Relaxed structures from a DFT study of interstitial Ga at the 90° Shockley partial in Si (Fd-3m)

They can include metastable forms and reference structures, such as a clean host or a free molecule. Learned potentials proposed many of the starting structures, and made any amorphous part.

The defect in the dipole's cell (GaSi576, net moment 1 μB), relaxed in r2SCAN:
577
Lattice="18.8433 -18.9121 -0.0004 21.0148 18.9121 -0.0003 0 0 15.3992" pbc="T T T"
Si 16.467 -12.987 0.033
Si 23.086 -12.991 0.044
Si 18.679 -12.199 0.033
Si 25.256 -12.156 0.041
Si 11.929 -9.851 0.022
Si 7.474 -6.66 0.045
Si 9.704 -5.791 0.042
Si 30.707 5.825 0.011
Si 32.951 6.663 0.031
Si 26.253 9.052 0.001
Si 28.492 9.853 0.026
Si 15.166 12.191 0.038
Si 21.757 12.208 0.03
Si 17.354 12.989 0.023
Si 23.972 12.996 0.041
Si 21.015 -16.152 0.089
Si 16.571 -15.346 0.066
Si 9.695 -3.375 0.064
Si 31.793 -2.909 0.06
Si 5.073 -2.75 0.099
Si 38.101 -0.4 0.103
Si 35.905 0.406 0.118
Si 35.38 2.742 0.073
Si 8.648 2.899 0.128
Si 4.346 3.568 0.096
Si 17.271 15.335 0.052
Si 23.878 15.356 0.078
Si 19.451 16.147 0.067
Si 4.75 -0.393 0.25
Si 2.497 0.403 0.173
Si 9.093 0.621 0.528
Si 32.895 0.584 1.034
Si 11.359 0.63 1.426
Si 28.79 -0.537 1.686
Si 15.735 -0.397 1.699
Si 26.42 -3.58 1.849
Si 13.144 -3.476 1.825
Si 19.884 -3.545 1.842
Si 15.442 -2.743 1.825
Si 22.116 -2.739 1.841
Si 22.363 -0.387 1.793
Si 17.993 0.395 1.768
Si 24.607 0.406 1.765
Si 18.277 2.744 1.825
Si 11.775 2.912 1.787
Si 20.513 3.549 1.842
Si 13.988 3.599 1.809
Si 14.051 5.938 1.849
Si 15.291 -9.843 1.921
Si 21.944 -9.845 1.922
Si 28.52 -9.791 1.876
Si 17.522 -9.058 1.916
Si 10.811 -9.032 1.95
Si 24.139 -9.037 1.917
Si 30.736 -6.777 1.881
Si 17.551 -6.695 1.879
Si 24.154 -6.693 1.885
Si 13.081 -5.858 1.877
Si 19.782 -5.904 1.876
Si 26.358 -5.92 1.87
Si 28.636 -2.88 1.852
Si 24.948 2.748 1.85
Si 31.929 2.684 1.879
Si 27.251 3.48 1.86
Si 20.626 5.908 1.875
Si 27.328 5.859 1.896
Si 29.59 6.619 1.947
Si 16.256 6.708 1.87
Si 22.86 6.698 1.886
Si 9.687 6.804 1.867
Si 16.278 9.053 1.907
Si 22.897 9.061 1.918
Si 11.905 9.818 1.878
Si 25.129 9.844 1.93
Si 18.477 9.853 1.916
Si 17.704 -16.144 2
Si 19.899 -15.35 2.006
Si 13.091 -13.018 1.964
Si 19.79 -12.994 1.964
Si 15.32 -12.214 1.951
Si 21.986 -12.199 1.962
Si 10.825 -6.626 1.954
Si 6.32 -5.89 1.975
Si 32.903 -5.927 1.961
Si 32.842 -3.576 2.027
Si 6.249 -3.517 2.012
Si 35.014 -2.786 1.976
Si 8.468 -2.651 2.025
Si 34.791 -0.439 1.99
Si 5.443 2.768 2.031
Si 34.188 3.518 1.987
Si 7.57 3.663 2.041
Si 7.51 5.995 1.971
Si 29.607 9.026 1.952
Si 18.444 12.206 1.951
Si 25.108 12.215 1.961
Si 20.644 12.998 1.961
Si 20.546 15.353 1.998
Si 22.742 16.149 2.011
Si 1.435 -0.401 2.098
Si 39.048 0.41 2.078
Si 5.816 0.422 2.199
Si 8.093 -0.312 2.386
Ga 30.945 0.25 2.406
Si 12.372 -0.305 3.421
Si 27.795 0.312 3.642
Si 14.663 0.406 3.599
Si 12.023 -2.648 3.741
Si 19.057 -0.401 3.707
Si 25.571 -0.411 3.72
Si 21.303 0.408 3.726
Si 14.993 2.75 3.726
Si 10.774 3.761 3.737
Si 18.631 -9.849 3.846
Si 25.22 -9.827 3.846
Si 14.162 -9.058 3.843
Si 20.844 -9.057 3.842
Si 27.416 -9.052 3.804
Si 14.191 -6.675 3.806
Si 20.866 -6.7 3.808
Si 27.41 -6.734 3.795
Si 29.629 -6.057 3.795
Si 16.444 -5.907 3.799
Si 23.077 -5.9 3.806
Si 29.618 -3.752 3.792
Si 16.541 -3.543 3.758
Si 23.165 -3.547 3.774
Si 18.8 -2.754 3.764
Si 25.378 -2.764 3.769
Si 28.337 2.635 3.791
Si 21.592 2.758 3.768
Si 17.214 3.54 3.753
Si 23.852 3.549 3.778
Si 17.32 5.898 3.79
Si 23.963 5.91 3.81
Si 10.779 6.066 3.779
Si 12.998 6.744 3.78
Si 19.536 6.698 3.803
Si 26.218 6.676 3.822
Si 13 9.064 3.802
Si 19.57 9.056 3.836
Si 15.192 9.849 3.831
Si 21.786 9.847 3.847
Si 21.014 -16.154 3.939
Si 16.553 -15.356 3.914
Si 16.453 -12.996 3.883
Si 23.084 -12.993 3.893
Si 18.668 -12.208 3.882
Si 25.255 -12.159 3.89
Si 11.922 -9.862 3.872
Si 7.476 -6.661 3.894
Si 9.705 -5.792 3.891
Si 9.697 -3.375 3.913
Si 5.074 -2.751 3.948
Si 35.348 2.761 3.928
Si 30.706 3.313 3.879
Si 4.345 3.567 3.945
Si 30.712 5.76 3.873
Si 32.94 6.648 3.885
Si 26.252 9.055 3.852
Si 28.493 9.851 3.876
Si 15.158 12.188 3.871
Si 21.757 12.207 3.881
Si 17.338 13.002 3.878
Si 23.972 12.994 3.891
Si 17.246 15.354 3.919
Si 23.878 15.354 3.928
Si 19.421 16.162 3.922
Si 31.74 -2.872 3.993
Si 37.916 -0.395 3.978
Si 2.503 0.403 4.024
Si 35.632 0.406 4.01
Si 8.649 2.899 3.978
Si 4.755 -0.394 4.1
Si 9.096 0.62 4.377
Si 31.118 -0.674 4.58
Si 11.361 0.631 5.275
Si 28.899 -0.673 5.434
Si 15.734 -0.397 5.552
Si 17.992 0.395 5.627
Si 11.775 2.913 5.637
Si 28.517 -9.795 5.727
Si 30.73 -6.785 5.728
Si 17.549 -6.697 5.73
Si 24.138 -6.714 5.735
Si 26.339 -5.956 5.72
Si 13.081 -5.859 5.727
Si 19.78 -5.906 5.73
Si 26.369 -3.629 5.7
Si 13.144 -3.477 5.675
Si 19.881 -3.547 5.697
Si 28.569 -2.958 5.698
Si 15.442 -2.743 5.677
Si 22.112 -2.742 5.7
Si 22.343 -0.389 5.667
Si 24.576 0.413 5.659
Si 18.276 2.744 5.677
Si 24.942 2.752 5.706
Si 20.512 3.549 5.697
Si 27.246 3.49 5.717
Si 13.988 3.6 5.659
Si 14.051 5.939 5.7
Si 20.626 5.908 5.726
Si 27.327 5.865 5.746
Si 16.255 6.71 5.717
Si 22.859 6.698 5.739
Si 9.686 6.801 5.717
Si 11.901 9.811 5.726
Si 17.694 -16.147 5.847
Si 13.088 -13.019 5.816
Si 19.783 -13 5.813
Si 15.316 -12.214 5.804
Si 21.98 -12.206 5.811
Si 21.936 -9.855 5.772
Si 15.29 -9.844 5.773
Si 17.521 -9.059 5.766
Si 24.13 -9.052 5.768
Si 10.811 -9.034 5.8
Si 10.825 -6.628 5.804
Si 32.911 -5.981 5.811
Si 6.321 -5.891 5.824
Si 34.175 3.523 5.846
Si 7.508 5.994 5.821
Si 29.594 6.609 5.795
Si 29.609 9.02 5.797
Si 16.277 9.056 5.751
Si 22.897 9.061 5.769
Si 25.129 9.844 5.781
Si 18.475 9.854 5.763
Si 18.441 12.208 5.797
Si 25.109 12.214 5.811
Si 20.639 13.002 5.806
Si 20.539 15.359 5.842
Si 19.892 -15.354 5.852
Si 32.853 -3.65 5.88
Si 6.251 -3.518 5.86
Si 34.984 -2.764 5.853
Si 8.47 -2.651 5.873
Si 1.411 -0.403 5.924
Si 39.01 0.405 5.897
Si 31.952 2.657 5.853
Si 5.444 2.768 5.88
Si 7.57 3.663 5.89
Si 22.737 16.15 5.855
Si 34.591 -0.421 5.977
Si 5.822 0.422 6.046
Si 8.097 -0.312 6.235
Si 32.318 0.336 6.25
Si 12.37 -0.305 7.271
Si 27.991 0.305 7.406
Si 14.66 0.406 7.45
Si 25.706 -0.404 7.525
Si 27.417 -6.733 7.647
Si 29.638 -6.056 7.648
Si 29.636 -3.754 7.628
Si 16.541 -3.542 7.61
Si 23.179 -3.536 7.629
Si 18.8 -2.753 7.619
Si 25.397 -2.75 7.619
Si 12.022 -2.648 7.59
Si 19.055 -0.4 7.569
Si 21.302 0.409 7.597
Si 28.382 2.651 7.621
Si 14.991 2.751 7.577
Si 21.593 2.759 7.623
Si 17.212 3.541 7.603
Si 23.855 3.549 7.636
Si 10.774 3.762 7.588
Si 17.319 5.898 7.638
Si 10.779 6.067 7.63
Si 12.996 6.745 7.63
Si 16.457 -12.991 7.733
Si 23.084 -12.993 7.742
Si 18.672 -12.204 7.732
Si 25.256 -12.159 7.74
Si 11.927 -9.854 7.724
Si 18.635 -9.845 7.697
Si 25.222 -9.826 7.697
Si 14.165 -9.052 7.694
Si 20.848 -9.052 7.693
Si 27.419 -9.051 7.656
Si 7.476 -6.662 7.742
Si 14.192 -6.671 7.657
Si 20.874 -6.694 7.659
Si 16.445 -5.905 7.651
Si 23.087 -5.893 7.657
Si 9.705 -5.793 7.74
Si 30.721 3.374 7.75
Si 30.714 5.789 7.736
Si 23.964 5.91 7.662
Si 19.534 6.699 7.652
Si 26.22 6.674 7.676
Si 32.946 6.659 7.738
Si 12.998 9.066 7.654
Si 19.569 9.057 7.683
Si 26.253 9.054 7.703
Si 15.197 9.836 7.685
Si 28.494 9.85 7.723
Si 21.784 9.85 7.695
Si 15.169 12.169 7.728
Si 21.756 12.21 7.725
Si 17.343 13 7.727
Si 23.971 12.997 7.737
Si 21.013 -16.154 7.784
Si 16.56 -15.35 7.766
Si 9.697 -3.376 7.762
Si 31.767 -2.88 7.814
Si 5.073 -2.75 7.793
Si 37.959 -0.395 7.832
Si 35.363 2.757 7.775
Si 8.649 2.899 7.827
Si 4.345 3.567 7.793
Si 17.25 15.352 7.767
Si 23.878 15.356 7.773
Si 19.427 16.159 7.773
Si 4.75 -0.393 7.937
Si 2.495 0.402 7.852
Si 35.701 0.4 7.863
Si 31.335 -0.603 8.249
Si 9.099 0.622 8.225
Si 11.361 0.631 9.125
Si 29.085 -0.608 9.231
Si 15.727 -0.396 9.404
Si 26.43 -3.581 9.544
Si 13.143 -3.475 9.525
Si 19.89 -3.542 9.548
Si 28.647 -2.893 9.531
Si 15.44 -2.742 9.528
Si 22.409 -0.388 9.504
Si 17.983 0.398 9.479
Si 24.679 0.398 9.483
Si 18.273 2.747 9.528
Si 11.775 2.913 9.487
Si 13.987 3.601 9.509
Si 20.508 3.552 9.546
Si 15.294 -9.838 9.623
Si 21.947 -9.843 9.622
Si 28.519 -9.794 9.579
Si 17.525 -9.055 9.617
Si 24.143 -9.035 9.617
Si 30.735 -6.78 9.584
Si 17.554 -6.692 9.58
Si 24.162 -6.691 9.585
Si 13.081 -5.856 9.577
Si 19.786 -5.901 9.58
Si 26.368 -5.92 9.568
Si 22.124 -2.736 9.552
Si 24.968 2.746 9.55
Si 27.273 3.472 9.561
Si 14.05 5.939 9.551
Si 20.624 5.91 9.575
Si 27.337 5.855 9.595
Si 29.594 6.628 9.649
Si 16.257 6.703 9.568
Si 22.857 6.702 9.587
Si 9.686 6.802 9.568
Si 16.282 9.045 9.603
Si 22.896 9.063 9.616
Si 11.902 9.816 9.58
Si 25.127 9.847 9.628
Si 18.478 9.851 9.612
Si 18.446 12.204 9.644
Si 17.708 -16.141 9.695
Si 19.903 -15.347 9.701
Si 13.097 -13.016 9.664
Si 19.792 -12.992 9.662
Si 15.323 -12.208 9.654
Si 21.988 -12.196 9.661
Si 10.813 -9.029 9.651
Si 10.825 -6.624 9.655
Si 32.919 -5.982 9.657
Si 6.32 -5.888 9.67
Si 32.864 -3.652 9.715
Si 6.25 -3.516 9.706
Si 34.999 -2.765 9.7
Si 8.47 -2.651 9.721
Si 39.057 0.413 9.738
Si 31.973 2.653 9.699
Si 5.444 2.768 9.728
Si 34.19 3.526 9.691
Si 7.57 3.663 9.739
Si 7.509 5.995 9.671
Si 29.608 9.032 9.65
Si 25.108 12.217 9.658
Si 20.645 12.999 9.655
Si 20.547 15.354 9.689
Si 22.744 16.149 9.703
Si 1.441 -0.4 9.77
Si 34.674 -0.412 9.824
Si 5.821 0.422 9.886
Si 8.096 -0.312 10.079
Si 32.412 0.325 10.06
Si 12.366 -0.304 11.123
Si 28.133 0.28 11.29
Si 14.655 0.407 11.301
Si 12.02 -2.647 11.441
Si 19.068 -0.399 11.405
Si 25.797 -0.397 11.377
Si 21.322 0.408 11.421
Si 14.99 2.751 11.427
Si 10.772 3.76 11.438
Si 18.642 -9.838 11.546
Si 25.229 -9.817 11.547
Si 14.169 -9.048 11.543
Si 20.856 -9.045 11.542
Si 27.425 -9.036 11.506
Si 14.195 -6.668 11.507
Si 20.884 -6.687 11.508
Si 27.429 -6.714 11.498
Si 29.647 -6.024 11.499
Si 16.448 -5.902 11.499
Si 23.099 -5.882 11.505
Si 29.657 -3.713 11.485
Si 16.543 -3.539 11.459
Si 23.204 -3.526 11.475
Si 18.802 -2.75 11.466
Si 25.429 -2.734 11.465
Si 28.408 2.644 11.476
Si 21.598 2.759 11.465
Si 17.211 3.544 11.455
Si 23.86 3.548 11.473
Si 17.318 5.901 11.493
Si 23.964 5.91 11.506
Si 10.778 6.065 11.48
Si 12.996 6.745 11.481
Si 19.534 6.699 11.502
Si 26.219 6.677 11.516
Si 12.999 9.066 11.505
Si 19.57 9.056 11.533
Si 26.252 9.057 11.549
Si 15.201 9.83 11.532
Si 21.786 9.848 11.545
Si 21.02 -16.149 11.634
Si 16.576 -15.342 11.615
Si 16.468 -12.983 11.582
Si 23.089 -12.987 11.592
Si 18.681 -12.197 11.581
Si 25.26 -12.151 11.59
Si 11.931 -9.85 11.573
Si 7.473 -6.654 11.591
Si 9.704 -5.789 11.591
Si 9.694 -3.374 11.613
Si 31.801 -2.864 11.646
Si 5.077 -2.751 11.643
Si 35.383 2.764 11.619
Si 30.737 3.385 11.584
Si 4.35 3.572 11.643
Si 30.723 5.8 11.579
Si 32.955 6.665 11.586
Si 28.489 9.862 11.57
Si 15.176 12.16 11.57
Si 21.76 12.206 11.575
Si 17.351 12.993 11.574
Si 23.974 12.995 11.588
Si 17.263 15.343 11.611
Si 23.882 15.354 11.622
Si 19.439 16.155 11.619
Si 38.022 -0.393 11.669
Si 2.521 0.408 11.698
Si 35.793 0.418 11.685
Si 8.647 2.898 11.677
Si 4.765 -0.393 11.785
Si 31.439 -0.574 12.055
Si 9.089 0.62 12.077
Si 11.354 0.63 12.977
Si 29.194 -0.577 13.22
Si 15.732 -0.395 13.248
Si 22.406 -0.385 13.336
Si 17.991 0.397 13.318
Si 24.671 0.402 13.299
Si 11.773 2.912 13.337
Si 28.52 -9.79 13.427
Si 30.734 -6.769 13.434
Si 17.557 -6.689 13.429
Si 24.169 -6.682 13.434
Si 13.081 -5.855 13.426
Si 19.789 -5.898 13.427
Si 26.375 -5.903 13.419
Si 26.449 -3.56 13.398
Si 13.143 -3.474 13.374
Si 19.895 -3.539 13.393
Si 28.67 -2.863 13.402
Si 15.44 -2.741 13.375
Si 22.131 -2.734 13.393
Si 18.277 2.746 13.375
Si 24.963 2.749 13.391
Si 27.261 3.485 13.39
Si 13.986 3.6 13.36
Si 20.513 3.551 13.392
Si 14.05 5.939 13.401
Si 20.626 5.909 13.424
Si 27.332 5.865 13.435
Si 16.254 6.71 13.423
Si 22.859 6.699 13.435
Si 9.687 6.805 13.417
Si 11.901 9.824 13.428
Si 17.716 -16.138 13.546
Si 13.109 -13.008 13.513
Si 19.796 -12.988 13.512
Si 15.332 -12.201 13.503
Si 21.992 -12.192 13.511
Si 15.299 -9.833 13.472
Si 21.952 -9.837 13.472
Si 17.529 -9.051 13.466
Si 10.813 -9.026 13.498
Si 24.147 -9.027 13.467
Si 10.825 -6.622 13.504
Si 32.928 -5.99 13.498
Si 6.319 -5.889 13.524
Si 32.882 -3.667 13.541
Si 35.016 -2.771 13.54
Si 31.983 2.7 13.531
Si 34.21 3.536 13.54
Si 7.509 5.996 13.521
Si 29.587 6.645 13.482
Si 29.605 9.043 13.493
Si 16.278 9.056 13.461
Si 22.897 9.061 13.467
Si 18.479 9.848 13.463
Si 25.129 9.844 13.479
Si 18.45 12.199 13.493
Si 25.108 12.215 13.51
Si 20.648 12.995 13.504
Si 20.555 15.348 13.536
Si 19.909 -15.343 13.552
Si 6.248 -3.516 13.561
Si 8.467 -2.65 13.574
Si 1.474 -0.398 13.613
Si 34.803 -0.406 13.631
Si 39.109 0.421 13.574
Si 5.442 2.769 13.58
Si 7.57 3.664 13.59
Si 22.75 16.148 13.552
Si 5.813 0.421 13.746
Si 8.09 -0.312 13.936
Si 32.59 0.411 13.853
Si 12.369 -0.305 14.971
Si 27.984 0.337 15.091
Si 14.66 0.406 15.148
Si 19.065 -0.4 15.248
Si 25.702 -0.382 15.234
Si 27.414 -6.726 15.347
Si 16.447 -5.903 15.348
Si 29.646 -3.741 15.341
Si 16.543 -3.54 15.306
Si 23.195 -3.528 15.323
Si 18.802 -2.752 15.31
Si 25.416 -2.732 15.314
Si 12.021 -2.648 15.291
Si 21.316 0.407 15.259
Si 14.992 2.75 15.275
Si 28.363 2.674 15.32
Si 21.598 2.758 15.313
Si 17.213 3.541 15.303
Si 23.86 3.544 15.321
Si 10.773 3.762 15.288
Si 17.32 5.898 15.341
Si 10.78 6.068 15.329
Si 12.997 6.748 15.329
Si 18.64 -9.84 15.396
Si 25.223 -9.823 15.396
Si 14.167 -9.049 15.392
Si 20.854 -9.046 15.391
Si 27.418 -9.046 15.355
Si 14.194 -6.669 15.356
Si 20.88 -6.688 15.356
Si 29.63 -6.046 15.357
Si 23.094 -5.883 15.354
Si 31.117 -0.675 15.366
Si 30.691 3.424 15.384
Si 23.965 5.907 15.356
Si 19.535 6.699 15.353
Si 26.221 6.671 15.368
Si 13 9.069 15.352
Si 19.57 9.057 15.386
Si 21.786 9.848 15.397
Si 15.195 9.852 15.392
